We ran HSE06 on Sr2CoHfO6 [P4/mmm, No. 123] and found that its computed bandgap energy is 0.0 eV.